DFT results

When orthorhombic Pt4Mg2B (space group Cmmm) (-1% (001) biaxial strain) is calculated with PET-OMAD-S (machine-learned potential), the energy relative to the unstrained cell is 3.243 meV/atom and the mean in-plane stress, positive in tension is -3.604 GPa.
When monoclinic In4AgCo2Ti4 (space group P2/m) ((001) plane strained biaxially by +2.4%, remaining dimensions unchanged) is calculated with DFT-r2SCAN, the energy relative to the unstrained cell is 13.44 meV/atom and the mean in-plane stress, positive in tension is 4.949 GPa.
We ran DFT (LDA) on trigonal SnHf2S4Se2 (space group P3m1) (-0.75% (0001) biaxial strain) and found that its energy relative to the unstrained cell is 1.386 meV/atom and its mean in-plane stress, positive in tension is -1.283 GPa.
We ran DFT-r2SCAN on Mn16SnGe (space group C2/m) (+3.6% uniaxial strain along [010], other dimensions held) and found that its energy relative to the unstrained cell is 16.09 meV/atom and its uniaxial stress, positive in tension is 12.03 GPa.
When hexagonal CuPt5 (space group P-62m) (+1.8% shear, axes [0001] and [1-100]) is calculated with MACE-MPA-0 (machine-learned potential), the energy relative to the unstrained cell is 0.441 meV/atom and the shear stress is 0.516 GPa.
When tetragonal AlFe7 (space group I4/mmm) (+1.2% (001) biaxial strain) is calculated with DFT (LDA), the energy relative to the unstrained cell is 2.420 meV/atom and the mean in-plane stress, positive in tension is 2.933 GPa.
We ran PET-OMat-S+D3(BJ) (machine-learned potential) on trigonal AlCsAsH (space group P3m1) ((0001) plane strained biaxially by +2.4%, remaining dimensions unchanged) and found that its energy relative to the unstrained cell is 7.998 meV/atom and its mean in-plane stress, positive in tension is 2.050 GPa.
We ran PET-OMat-S (machine-learned potential) on tetragonal BiYO4 (space group I41/amd) ((001) plane strained biaxially by -2.4%, remaining dimensions unchanged) and found that its energy relative to the unstrained cell is 13.61 meV/atom and its mean in-plane stress, positive in tension is -5.890 GPa.